Calculated properties

* Ta2AlC [R3m]: HSE (remark: doubtful: it includes the strain energy of another functional's geometry) formation energy -0.65 eV per atom
* (001)-oriented YGe surface [I4$_{1}$/amd], 21.3 Å thick layer: r2SCAN+rVV10 work function 2.75 eV